Within PBE0-D3(BJ)//ωB97X-D3(BJ), the gas-phase dissociation HfMe(NMe2) → HfMe + NMe2 (remark: not checked against measurements; the spin-orbit correction may lower a closed shell slightly too much) is found to have a bond dissociation energy (BDE) at 0 K of 3.89 eV.